Simulation summary

| compound | space group | case | method | remark | result |
|---|---|---|---|---|---|
| HfZrO4 | Pc | Mg on Hf's site next to a vacancy of O, on the O site with 2 Hf + 1 Zr neighbours at a mean 2.11 Å, net spin 0 μB at charge 0 and 1 μB at charge -1 | HSE06 | the host also self-traps holes; such energies were too low in their lab check | classical (Franck-Condon) emission energy for radiative hole capture at charge -1 3.28 eV; E$_{abs}$ for hole photoemission to the valence band from q = 0 (vertical) 5.51 eV |
| GaN | - | Cd-Cd pair (CdGa–CdGa), net spin 2 μB at charge 0 and 1 μB at charge -1 | DD-r2SCAN | such values missed their lab check | classical (Franck-Condon) emission energy for radiative electron capture at charge 0 2.68 eV; E$_{abs}$ for hole photoemission to the valence band from q = 0 (vertical) 1.01 eV |